formula & space group & theory & DOS near E_F (about ±0.4 eV) [states/eV per atom] \\
\hline
Ta2V6Pd & Immm & vdW-DF2 & 1.069 \\